DFT results

formula, symmetry, case, method, remark, formation energy [eV]
BaRh6Ge4, P-6m2, "neutral Ge interstitial, 33-atom cell, from the pure elements", DFT (PBEsol), -, 3.1
Cr4Ge5Hf2, Ibam, "neutral vacant Hf site (Va_Hf), supercell size: 44 atoms, reference: pure elements", DFT (PBEsol), doubtful, 1.9
MnO2Rb, P-1, "neutral vacant Rb site (Va_Rb) (7-fold site), supercell size: 24 atoms, reference: pure elements", DFT (r2SCAN), not the ground state, 2.2
Ga3AsSb2, Pmm2, "neutral As-on-Sb antisite (site 3 of 3), 24-atom cell, from the pure elements", PET-OMat-S (machine-learned potential), -, -0.3
PdSbSr, I4_1md, "neutral vacant Sb site (Va_Sb), supercell size: 30 atoms, reference: pure elements", SG4, doubtful: it includes the strain energy of another functional's geometry, 3.0
ordered Ge0.25Si0.75, Pm, "neutral vacant Si site (Va_Si) (site 11 of 12), Ge-rich environment, 32 atoms per supercell", DFT-LDA, doubtful: it includes the strain energy of another functional's geometry, 3.3
AgMgPd2, P4/mmm, "neutral vacant Mg site (Va_Mg), supercell size: 32 atoms, reference: pure elements", r2SCAN+rVV10+SOC, -, 3.1
Al4AsIn2N5, P3m1, "neutral vacant Al site (Va_Al) (site 2 of 4), supercell size: 48 atoms, reference: pure elements", BEEF-vdW, doubtful: it includes the strain energy of another functional's geometry, 0.0
FeO5PZn, P-1, "neutral vacant O site (Va_O) (site 4 of 5), supercell size: 32 atoms, reference: pure elements", vdW-DF-cx, doubtful: it includes the strain energy of another functional's geometry, 3.9
Sn5Ge3Si4, P3m1, "neutral Si vacancy (site 1 of 4), 36-atom cell, from the pure elements", PET-MAD-S 1.6 (machine-learned potential), doubtful: a label or description may not fit the structure that was computed, 0.2
Cs2Ni3S4, Fmmm, "neutral antisite S on the Ni sublattice (S_Ni) (site 2 of 2), supercell size: 36 atoms, reference: pure elements", hybrid DFT (HSE06), -, 3.0
LaMg2Zn4, I4/mmm, "neutral vacant La site (Va_La), supercell size: 28 atoms, reference: pure elements", DFT (r2SCAN), -, 2.0
SeTeTlY, R3m, "neutral vacant Tl site (Va_Tl), supercell size: 28 atoms, reference: pure elements", hybrid DFT (HSE06), doubtful: it includes the strain energy of another functional's geometry, 1.3
IrGe4, C2/c, "neutral Ir interstitial, 30-atom cell, Ir-rich", optB86b-vdW, doubtful: it includes the strain energy of another functional's geometry, 1.2
Be12Pd, I4/mmm, "neutral interstitial H atom (H_i), Be-rich environment, 52 atoms per supercell", DFT (PBEsol), -, 1.0
Al3VZr2, R-3m, "neutral antisite Al on the Zr sublattice (Al_Zr), supercell size: 24 atoms, reference: pure elements", r2SCAN+D3(BJ)-ATM+SOC, doubtful: it includes the strain energy of another functional's geometry, 0.9
S3Se5Sn2Zr2, P3m1, "neutral vacant Se site (Va_Se) (site 5 of 5), supercell size: 36 atoms, reference: pure elements", r2SCAN+rVV10, -, 3.5
PtS2Se4Sn2, P3m1, "neutral antisite S on the Se sublattice (S_Se) (site 3 of 4), supercell size: 63 atoms, reference: pure elements", rVV10, -, -0.1
Al2MgSe4, I-4, "neutral interstitial Se (Se_i), supercell size: 56 atoms, reference: pure elements", SevenNet-l3i5 (machine-learned potential), -, 1.5
Ti3Al, P63/mmc, "neutral Al vacancy, 24-atom cell, Al-rich", PET-OMat-S (machine-learned potential), -, 3.2
O8Rb, P4/mmm, "neutral interstitial Rb (Rb_i), Rb-rich environment, 36 atoms per supercell", r2SCAN+D3(BJ), -, -2.0
MgRuSi4, Fmmm, "neutral Si interstitial, 24-atom cell, from the pure elements", PET-OMat-S (machine-learned potential), "doubtful: the cell, or its vacuum, may be too small for this result", 1.0
Mo2S2SeTe, P-6m2, "neutral antisite Se on the S sublattice (Se_S) (site 2 of 2), supercell size: 36 atoms, reference: pure elements", HSE06+D3(BJ), doubtful: it includes the strain energy of another functional's geometry, 0.3
Ga4La2PtZn3, P-4m2, "neutral vacant Ga site (Va_Ga) (site 2 of 3), supercell size: 40 atoms, reference: pure elements", hybrid DFT (HSE06), doubtful: it includes the strain energy of another functional's geometry, 1.6
CGa2Mn2Y, P4/mmm, "neutral vacant Ga site (Va_Ga), supercell size: 24 atoms, reference: pure elements", DFT (r2SCAN), -, 1.5
Ba2Au3Si, Pmm2, "neutral Si vacancy, 24-atom cell, from the pure elements", hybrid DFT (HSE06), doubtful: it includes the strain energy of another functional's geometry, 0.5
AuCsPRb, P2_1/m, "neutral interstitial H atom (H_i), supercell size: 32 atoms, reference: pure elements", DFT (PBEsol), -, 0.6
Ga3GeSc4, Pmm2, "neutral antisite Ge on the Sc sublattice (Ge_Sc) (next to 6 Ga and 1 Ge), supercell size: 32 atoms, reference: pure elements", DFT (PBEsol), -, 2.2
TaFeAs, Pnma, "neutral Fe vacancy, 24-atom cell, from the pure elements", hybrid DFT (HSE06), doubtful: it includes the strain energy of another functional's geometry, -0.4
Al3GaIn4P8, Pm, "neutral vacant In site (Va_In) (site 4 of 4), supercell size: 32 atoms, reference: pure elements", DFT (PBEsol), doubtful, 3.8
I4K2Te, I4/mmm, "neutral vacant I site (Va_I), supercell size: 28 atoms, reference: pure elements", PET-OMat-S (machine-learned potential), -, 1.6
BiMg14Mn, P-6m2, "neutral antisite Mn on the Mg sublattice (Mn_Mg) (next to 10 Mg and 2 Mn), supercell size: 32 atoms, reference: pure elements", DFT (PBEsol), -, 1.0